Calculated properties

single adatom of Mo on W(110) with one quarter of its top-layer sites taken by Ag by r²SCAN+rVV10 (remark: not checked against measurements; the added element's arrangement is assumed) => surface migration energy by the hopping mechanism, easiest direction 1.798 eV, energy barrier for the exchange mechanism with a surface atom 1.666 eV
single iridium adatom on the fluorine-terminated (111) surface of silicon (one fluorine atom per top-layer atom) by rev-vdW-DF2 (remark: the same calculation in r2SCAN+rVV10 missed its lab check on barriers; it lies within the top layers, so is no ordinary adatom; an idealized termination) => surface migration energy by the hopping mechanism, easiest direction 1.877 eV
single adatom of Cu on Ta(110) with one quarter of its top-layer sites taken by Ti by PBEsol (remark: not checked against measurements; the added element's arrangement is assumed) => surface migration energy by the hopping mechanism, easiest direction 0.359 eV
a single Nb adatom on Mo(110) by PBEsol (remark: the same calculation in r2SCAN+rVV10 missed its lab check on barriers) => surface migration energy by the hopping mechanism, easiest direction 0.454 eV
Fe/Co(0001) (single adatom) by r²SCAN+rVV10 (remark: this method missed its lab check on barriers) => surface migration energy by the hopping mechanism, easiest direction 0.107 eV
single Cu adatom on one layer of pseudomorphic Ru on Ir(111) by PBEsol (remark: not checked against measurements; the added element's arrangement is assumed) => surface migration energy by the hopping mechanism, easiest direction 0.145 eV
isolated Mo atom on Cu(111) precovered with 1/4 monolayer of Cl by r²SCAN+rVV10 (remark: not checked against measurements; the search for paths was incomplete; a lower route may have been missed; the adatom is metastable, as it's lower once it enters or rearranges the surface; it may sink or react before it hops; functionals disagree on its spin; the added element's arrangement is assumed) => surface migration energy by the hopping mechanism, easiest direction 0.174 eV
single Ru adatom on a pseudomorphic Ru monolayer on Rh(111) by r²SCAN+rVV10 (remark: not checked against measurements; the program warned about an electronic state; functionals disagree on its spin; the slab's magnetism may be an artefact; the added element's arrangement is assumed) => surface migration energy by the hopping mechanism, easiest direction 0.414 eV
a single Cu adatom on Ru(0001) with Ga in a quarter of its top layer by r²SCAN+rVV10 (remark: not checked against measurements; the slab's magnetism may be an artefact; the added element's arrangement is assumed) => surface migration energy by the hopping mechanism, easiest direction 0.323 eV
Ru/Re(0001) (single adatom) by r²SCAN+rVV10 (remark: this method missed its lab check on barriers) => surface migration energy by the hopping mechanism, easiest direction 0.512 eV
a single Si adatom on monolayer MoS2 by HSE06//r²SCAN+rVV10 (remark: the same calculation in r2SCAN+rVV10 missed its lab check on barriers; functionals disagree on its spin) => surface migration energy by the hopping mechanism, easiest direction 0.218 eV
isolated Rh adatom on graphene by r²SCAN+rVV10 (remark: this method missed its lab check on barriers) => surface migration energy by the hopping mechanism, easiest direction 0.127 eV
single Zn atom adsorbed on the bare Ta-terminated θ-TaN(0001) surface by r²SCAN+rVV10 (remark: this method missed its lab check on barriers; the slab's magnetism may be an artefact) => surface migration energy by the hopping mechanism, easiest direction 0.259 eV